Simulation summary

HSE predicts that the hafnium interstitial in CuAu-I ordered In0.5Ga0.5As (space group P-4m2) (atomically ordered alloy, minimum-energy site along the migration pathway) (remark: a rival form or path lies close; not checked against measurements) has a defect relaxation volume in charge state +2 at EF = E_VBM of 34.8 Å^3 and a relaxation volume ΔV_rel of the +2 charge state, Fermi energy at the conduction band edge of 68.0 Å^3. HSE predicts that the lithium interstitial in θ-alumina (most stable configuration on the diffusion path) (remark: not checked against measurements) has a defect relaxation volume in charge state +1 at EF = E_VBM of 6.2 Å^3 and a relaxation volume ΔV_rel of the +1 charge state, Fermi energy at the conduction band edge of 13.4 Å^3. r²SCAN gives the oxygen interstitial paired with the oxygen interstitial in 4H-silicon carbide (minimum-energy configuration at every charge state) (remark: not checked against measurements) a defect relaxation volume in charge state -2 at EF = E_VBM of 17.6 Å^3, a relaxation volume ΔV_rel of the -2 charge state, Fermi energy at the conduction band edge of 16.9 Å^3, a linear strain dependence of the formation energy under in-plane biaxial tension on (001), defect charge -2, Fermi level pinned at the valence band edge of -479 meV/%, a dE_f/dε for uniaxial stress ∥ [100] (ε > 0 in tension, q = -2, EF = E_VBM, min. over orientations) of -254 meV/% and a formation energy change per unit tensile strain under [100] uniaxial stress, highest value over orientations, q = -2, EF at the valence band maximum of -68 meV/%. r²SCAN predicts that the boron interstitial in C-type yttrium oxide (most stable configuration on the diffusion path) (remark: a rival form or path lies close; an unsure charge correction; not checked against measurements) has a defect relaxation volume in charge state +3 at EF = E_VBM of 11.9 Å^3 and a relaxation volume ΔV_rel of the +3 charge state, Fermi energy at the conduction band edge of 25.0 Å^3. r²SCAN predicts that the gallium interstitial in CoSi2 (cobalt disilicide) (space group Fm-3m) has a defect relaxation volume (192-site supercell) of 11.0 Å^3, a distance from the point-defect atom to the closest silicon atom of 2.50 Å and a Q_Bader(Ga), defect atom of 0.62 e. r²SCAN predicts that the hydrogen interstitial in AlCTi2 (space group P63/mmc) (another low-energy site, H with 3 Al and 2 Ti neighbors, 1.76 Å from the nearest ideal Al lattice position) (remark: rough, from a coarse k-mesh) has a relaxation volume of -1.5 Å^3. GGA-PBEsol gives the zinc interstitial in alpha-quartz silica (space group P3221) (most stable configuration on the diffusion path) (remark: not checked against measurements) a defect relaxation volume in charge state +2 at EF = E_VBM of 2.8 Å^3 and a relaxation volume ΔV_rel of the +2 charge state, Fermi energy at the conduction band edge of 27.8 Å^3. GGA-PBEsol predicts that a gallium-vacancy complex in fcc iridium (space group Fm-3m) (most stable configuration on the diffusion path) (remark: this method missed its lab check) has a relaxation volume of -4.9 Å^3. r²SCAN gives the hydrogen interstitial paired with nitrogen-site arsenic in hexagonal gallium nitride (minimum-energy configuration at every charge state) (remark: not checked against measurements) a defect relaxation volume in charge state +1 at EF = E_VBM of 22.8 Å^3, a relaxation volume ΔV_rel of the +1 charge state, Fermi energy at the conduction band edge of 28.5 Å^3, a linear strain dependence of the formation energy under in-plane biaxial tension on (001), defect charge +1, Fermi level pinned at the valence band edge of -534 meV/%, a dE_f/dε for uniaxial stress ∥ [100] (ε > 0 in tension, q = +1, EF = E_VBM, min. over orientations) of -197 meV/% and a formation energy change per unit tensile strain under [100] uniaxial stress, highest value over orientations, q = +1, EF at the valence band maximum of -148 meV/%. HSE predicts that interstitial germanium in diamond-cubic germanium (minimum-energy configuration at every charge state) has a relaxation volume of the defect with charge 0 of 23.6 Å^3, a (dE_f/dε_∥)_min over orientations, (001) biaxial strain, tension positive, q = 0 of -166 meV/%, a max. slope of formation energy vs. (001) biaxial tensile strain across orientational variants of the defect, charge 0 of -125 meV/%, a minimum ∂E_form/∂ε over orientations, uniaxial tension along [110] with lateral relaxation, charge state 0 of -120 meV/% and a dE_f/dε for uniaxial stress ∥ [110] (ε > 0 in tension, q = 0, max. over orientations) of -42 meV/%. DD-r2SCAN gives the hydrogen interstitial paired with oxygen-site fluorine in sinoite (disilicon dinitride oxide) (minimum-energy configuration at every charge state) (remark: not checked against measurements) a defect relaxation volume in charge state -2 at EF = E_VBM of 3.2 Å^3, a relaxation volume ΔV_rel of the -2 charge state, Fermi energy at the conduction band edge of -17.1 Å^3, a linear strain dependence of the formation energy under in-plane biaxial tension on (001), defect charge -2, Fermi level pinned at the valence band edge of 7 meV/% and a ∂E_form/∂ε for [100] uniaxial loading with free lateral relaxation, tensile strain positive, charge -2, Fermi energy at the VBM of 0 meV/%. r²SCAN gives Al vacancy in Al3Zr (space group I4/mmm) (the 4d Al site, D023 structure) a defect relaxation volume (200-site supercell) of 0.0 Å^3 and a distance from the vacancy to the nearest Al atom of 2.79 Å. HSE predicts that the nitrogen interstitial in α-quartz germanium dioxide (most stable configuration on the diffusion path) (remark: a rival form or path lies close; not checked against measurements) has a defect relaxation volume in charge state -1 at EF = E_VBM of 4.1 Å^3 and a relaxation volume ΔV_rel of the -1 charge state, Fermi energy at the conduction band edge of -4.9 Å^3. GGA-PBEsol predicts that the hydrogen interstitial in C54-titanium disilicide (most stable configuration on the diffusion path) (remark: a rival form or path lies close; not checked against measurements) has a relaxation volume of 2.2 Å^3. r²SCAN gives B bound to the Si vacancy in WSi2 (tungsten disilicide) (space group I4/mmm) (B adjacent to 5 Si and 5 W) (remark: rough, from a coarse k-mesh) a relaxation volume of -4.9 Å^3. HSE gives the copper interstitial in monoclinic hafnium oxide (minimum-energy configuration at every charge state) (remark: not checked against measurements) a defect relaxation volume in charge state +2 at EF = E_VBM of 7.0 Å^3 and a relaxation volume ΔV_rel of the +2 charge state, Fermi energy at the conduction band edge of 7.1 Å^3.